{"formula": "transition state of the gas-phase abstraction Cu(Me-amd) + H → Cu(CH3NC(CH3)NCH2) + H2", "case": "doublet path; Me-amd: N,N'-dimethylacetamidinate", "xc": "ωB97X-D3(BJ)", "length of the C-H bond being cleaved [angstrom]": 1.58, "Mayer bond index of the breaking C···H bond": 0.32, "H–H distance of the bond being formed [angstrom]": 1.08, "forming H···H Mayer bond order": 0.32}
{"formula": "the reactant complex of the gas-phase abstraction Mo(N(CH3)2)4 + CH3 → Mo(CH3NCH2)(N(CH3)2)3 + CH4", "case": "doublet", "xc": "ωB97X-D3(BJ)", "carbon–hydrogen distance for the bond that the reaction cleaves [angstrom]": 1.10, "Mayer bond order of the C–H bond broken in the reaction": 0.95, "r_C–H (bond formed during the reaction) [angstrom]": 2.55, "C-H Mayer bond order (bond formed by the reaction)": 0.00}
{"formula": "intermediate of the gas-phase oxidative addition Ir(C2H4)(acac) + CH4 → IrH(C2H4)(acac)(CH3)", "case": "singlet, with both the old and the new bonds; acac: acetylacetonate", "xc": "ωB97X-D3(BJ)", "carbon–hydrogen distance for the bond that the reaction cleaves [angstrom]": 1.18, "Mayer bond order of the C–H bond broken in the reaction": 0.72, "r_Ir–C (bond formed during the reaction) [angstrom]": 2.35, "Ir-C Mayer bond order (bond formed by the reaction)": 0.34, "r_Ir–H (bond formed during the reaction) [angstrom]": 1.75, "Ir-H Mayer bond order (bond formed by the reaction)": 0.32}
{"formula": "the transition state of the gas-phase oxidative addition Mo(CH2CHCHCH2)2 + CH4 → MoH(CH2CHCHCH2)2(CH3)", "case": "singlet path, step 2 of 2", "xc": "ωB97X-D3(BJ)", "carbon–hydrogen distance for the bond that the reaction cleaves [angstrom]": 1.40, "Mayer bond order of the C–H bond broken in the reaction": 0.38, "r_Mo–C (bond formed during the reaction) [angstrom]": 2.32, "Mo-C Mayer bond order (bond formed by the reaction)": 0.66, "r_Mo–H (bond formed during the reaction) [angstrom]": 1.69, "Mo-H Mayer bond order (bond formed by the reaction)": 0.56}
{"formula": "the transition state of the gas-phase abstraction Cu(hfac)(vtms) + H → Cu(Si(CH2)(CH3)2(CHCH2))(hfac) + H2", "case": "doublet path; hfac: hexafluoroacetylacetonate, vtms: vinyltrimethylsilane, SiC5H12", "xc": "ωB97X-D3(BJ)", "length of the C-H bond being cleaved [angstrom]": 1.37, "Mayer bond index of the breaking C···H bond": 0.44, "H–H distance of the bond being formed [angstrom]": 0.94, "forming H···H Mayer bond order": 0.52}
{"formula": "reactant adduct Ta(N(CH3)2)5···OH of the gas-phase abstraction leading to Ta(CH3NCH2)(N(CH3)2)4 + H2O", "case": "calculated as a doublet", "xc": "ωB97X-D3(BJ)", "carbon–hydrogen distance for the bond that the reaction cleaves [angstrom]": 1.10, "Mayer bond order of the C–H bond broken in the reaction": 0.94, "r_O–H (bond formed during the reaction) [angstrom]": 2.24, "O-H Mayer bond order (bond formed by the reaction)": 0.00}
{"formula": "gas-phase Ga(C2H5)3 + NH2 → Ga(CH3CH)(C2H5)2 + NH3 abstraction transition state", "case": "S = 1/2 pathway", "xc": "ωB97X-D3(BJ)", "length of the C-H bond being cleaved [angstrom]": 1.37, "Mayer bond index of the breaking C···H bond": 0.51, "N···H separation in the nascent bond [angstrom]": 1.38, "Mayer bond order (MBO) of the N–H bond being formed": 0.36}
{"formula": "reactant complex of the gas-phase abstraction Hf(N(CH3)2)3Cp + H → Hf(CH3NCH2)(N(CH3)2)2Cp + H2", "case": "calculated as a doublet", "xc": "ωB97X-D3(BJ)", "carbon–hydrogen distance for the bond that the reaction cleaves [angstrom]": 1.10, "Mayer bond order of the C–H bond broken in the reaction": 0.93, "interatomic distance for the H-H bond made in the reaction [angstrom]": 2.66, "MBO(H–H) for the bond made in the reaction": 0.00}
{"formula": "reactant complex of the gas-phase abstraction Cu(P(CH3)3)(acac) + CH3 → Cu(CH3C(O)CHC(CH2)O)(P(CH3)3) + CH4", "case": "doublet; acac: acetylacetonate", "xc": "ωB97X-D3(BJ)", "carbon–hydrogen distance for the bond that the reaction cleaves [angstrom]": 1.10, "Mayer bond order of the C–H bond broken in the reaction": 0.96, "r_C–H (bond formed during the reaction) [angstrom]": 5.05, "C-H Mayer bond order (bond formed by the reaction)": 0.00}
{"formula": "entrance complex for the Hf(CH3O)3(HCHO) + H2O abstraction channel of the gas-phase Hf(CH3O)4 + OH reaction", "case": "calculated as a doublet", "xc": "ωB97X-D3(BJ)", "carbon–hydrogen distance for the bond that the reaction cleaves [angstrom]": 1.11, "Mayer bond order of the C–H bond broken in the reaction": 0.90, "r_O–H (bond formed during the reaction) [angstrom]": 2.41, "O-H Mayer bond order (bond formed by the reaction)": 0.00}
{"formula": "reactant complex of the gas-phase abstraction Ir(acac)(CO)2 + F → Ir(CH3C(O)CHC(CH2)O)(CO)2 + HF", "case": "doublet; acac: acetylacetonate", "xc": "ωB97X-D3(BJ)", "carbon–hydrogen distance for the bond that the reaction cleaves [angstrom]": 1.10, "Mayer bond order of the C–H bond broken in the reaction": 0.95, "r_F–H (bond formed during the reaction) [angstrom]": 4.24, "F-H Mayer bond order (bond formed by the reaction)": 0.00}
{"formula": "gas-phase oxidative addition Rh(MeCp) + CH4 → RhH(MeCp)(CH3)", "xc": "ωB97X-D3(BJ)", "C···H separation in the product after cleavage of this bond [angstrom]": 2.33, "MBO of the broken C–H bond in the product": 0.07, "r(Rh–C) for the bond formed in the product [angstrom]": 2.03, "MBO of the newly formed Rh–C bond in the product": 0.97, "r(Rh–H) for the bond formed in the product [angstrom]": 1.56, "MBO of the newly formed Rh–H bond in the product": 0.88}
{"formula": "transition state of the gas-phase oxidative addition Rh(hfac)(CO)2 + CH4 → RhH(hfac)(CH3)(CO)2", "case": "singlet path; hfac: hexafluoroacetylacetonate", "xc": "ωB97X-D3(BJ)", "length of the C-H bond being cleaved [angstrom]": 1.53, "Mayer bond index of the breaking C···H bond": 0.35, "Rh···C separation in the nascent bond [angstrom]": 2.14, "Mayer bond order (MBO) of the Rh–C bond being formed": 0.68, "Rh···H separation in the nascent bond [angstrom]": 1.57, "Mayer bond order (MBO) of the Rh–H bond being formed": 0.69}
{"formula": "the reactant complex of the gas-phase abstraction Si(CH3)3(N(CH3)2) + Br → Si(CH3)3(N(CH2)(CH3)) + HBr", "case": "doublet", "xc": "ωB97X-D3(BJ)", "carbon–hydrogen distance for the bond that the reaction cleaves [angstrom]": 1.10, "Mayer bond order of the C–H bond broken in the reaction": 0.95, "r_Br–H (bond formed during the reaction) [angstrom]": 3.12, "Br-H Mayer bond order (bond formed by the reaction)": 0.00}
{"formula": "the reactant complex of the gas-phase abstraction Rh(EtCp)(CO)2 + NH2 → Rh(cyclo[C(CH2CH2)CHCHCHCH])(CO)2 + NH3", "case": "doublet", "xc": "ωB97X-D3(BJ)", "carbon–hydrogen distance for the bond that the reaction cleaves [angstrom]": 1.10, "Mayer bond order of the C–H bond broken in the reaction": 0.97, "r_N–H (bond formed during the reaction) [angstrom]": 2.67, "N-H Mayer bond order (bond formed by the reaction)": 0.00}
{"formula": "the transition state of the gas-phase abstraction Mo((CH3)3CN)2Cl2 + CH3 → Mo(CH3C(CH2)(CH3)N)((CH3)3CN)Cl2 + CH4", "case": "doublet path", "xc": "ωB97X-D3(BJ)", "length of the C-H bond being cleaved [angstrom]": 1.34, "Mayer bond index of the breaking C···H bond": 0.50, "C···H separation in the nascent bond [angstrom]": 1.35, "Mayer bond order (MBO) of the C–H bond being formed": 0.56}
{"formula": "the reactant complex of the gas-phase abstraction Ru(Me-amd)2(CO)2 + OH → Ru(CH3NC(CH3)NCH2)(Me-amd)(CO)2 + H2O", "case": "doublet; Me-amd: N,N'-dimethylacetamidinate", "xc": "ωB97X-D3(BJ)", "carbon–hydrogen distance for the bond that the reaction cleaves [angstrom]": 1.10, "Mayer bond order of the C–H bond broken in the reaction": 0.94, "r_O–H (bond formed during the reaction) [angstrom]": 2.69, "O-H Mayer bond order (bond formed by the reaction)": 0.00}
{"formula": "transition state of the gas-phase abstraction Ru(MeCp)2 + O → Ru(cyclo[C(CH2)CHCHCHCH])(MeCp) + OH", "case": "S = 1 pathway", "xc": "ωB97X-D3(BJ)", "length of the C-H bond being cleaved [angstrom]": 1.25, "Mayer bond index of the breaking C···H bond": 0.64, "O···H separation in the nascent bond [angstrom]": 1.29, "Mayer bond order (MBO) of the O–H bond being formed": 0.40}
{"formula": "the transition state of the gas-phase abstraction Al(CH3CH(CH3)O)(CH3)2 + CF3 → Al(CH3C(CH3)O)(CH3)2 + CHF3", "case": "doublet path", "xc": "ωB97X-D3(BJ)", "length of the C-H bond being cleaved [angstrom]": 1.20, "Mayer bond index of the breaking C···H bond": 0.70, "C···H separation in the nascent bond [angstrom]": 1.64, "Mayer bond order (MBO) of the C–H bond being formed": 0.29}
{"formula": "the gas-phase abstraction Rh(EtCp)(cod) + H → Rh(cyclo[CH2CH2CHCHCH2CHCHCH])(EtCp) + H2", "case": "cod: 1,5-cyclooctadiene", "xc": "ωB97X-D3(BJ)", "length of the reacting C–H bond in the first reactant [angstrom]": 1.10, "Mayer bond order in reactant 1 of the C–H bond involved in the reaction": 0.93, "atomic charge of Rh in the first reactant from Hirshfeld population analysis [e]": 0.35, "Hirshfeld (stockholder) charge on the carbon atom at the site of reaction in the first reactant [e]": -0.08}
{"formula": "the reactant complex of the gas-phase abstraction Ru(CH2CHCH2)2(cod) + OH → Ru(cyclo[CH2CH2CHCHCH2CHCHCH])(CH2CHCH2)2 + H2O", "case": "doublet; cod: 1,5-cyclooctadiene", "xc": "ωB97X-D3(BJ)", "carbon–hydrogen distance for the bond that the reaction cleaves [angstrom]": 1.10, "Mayer bond order of the C–H bond broken in the reaction": 0.93, "r_O–H (bond formed during the reaction) [angstrom]": 2.32, "O-H Mayer bond order (bond formed by the reaction)": 0.02}
{"formula": "transition state of the gas-phase abstraction Cu(dmap)2 + OH → Cu(CH3N(CH2)CH2CH(CH3)O)(dmap) + H2O", "case": "singlet path; dmap: 1-dimethylamino-2-propoxide", "xc": "ωB97X-D3(BJ)", "remark": "spin-contaminated", "length of the C-H bond being cleaved [angstrom]": 1.23, "Mayer bond index of the breaking C···H bond": 0.66, "O···H separation in the nascent bond [angstrom]": 1.31, "Mayer bond order (MBO) of the O–H bond being formed": 0.38}
{"formula": "transition state of the gas-phase abstraction Ru(cymene)(chd) + OH → Ru(cyclo[C(CH(CH2)(CH3))CHCHC(CH3)CHCH])(chd) + H2O", "case": "doublet path; chd: 1,3-cyclohexadiene, cymene: p-cymene", "xc": "ωB97X-D3(BJ)", "length of the C-H bond being cleaved [angstrom]": 1.21, "Mayer bond index of the breaking C···H bond": 0.70, "O···H separation in the nascent bond [angstrom]": 1.34, "Mayer bond order (MBO) of the O–H bond being formed": 0.36}